Simulation summary

Ca5Au4Zn [P4/mmm]
functional: r²SCAN
Fermi-level density of states: 0.71 per eV per atom